{"compound": "3C-SiC", "system": "point defect Mg_{C}, q = +4, Mg relaxed into a vacancy–Mg_i-like complex, phonon–electron scattering omitted, n_def = 1 × 10^20 cm^-3", "method": "r2SCAN + T-matrix and Boltzmann transport", "remark": "this method missed its lab check on dopants that give free carriers; may not be converged in the phonon mesh", "lattice thermal conductivity at room temperature with defect scattering from the mass difference only [W m⁻¹ K⁻¹]": 452}